Computed values

According to r2SCAN on HSE06 geometries, a Co_La center in A-lanthanum sesquioxide (charge +1, spin 5/2, about C3v symmetry, nucleus: La with 7 O at 2.36 to 2.67 Å, 3.99 Å from the atom with the most spin, mean of 6 alike) (remark: hardly checked against measurements for such a metal; the isotropic part lacks core polarization) has an isotropic hyperfine constant a_iso of ¹³⁹La of 4.07 MHz and an anisotropic ¹³⁹La hyperfine coupling constant b (A∥ = a + 2b) of 0.96 MHz.